First-principles data

NiAuIn4 in P4/mmm by DFT-PBEsol (remark: doubtful: the cell and its end members may not have kept one structure) -> mixing enthalpy with respect to Fm-3m AuIn2 and Fm-3m NiIn2 4.416 meV/atom